Calculated properties

Formula & Symmetry & Method & Remark & D(E) averaged from about 0.2 eV below to about 0.2 eV above EF [states/eV per atom] \\
\hline
Zn3CuO4 & #215 & LDA & doubtful: the average over energy may be far from the value at the Fermi level itself, and can even change the other way & 0.654 \\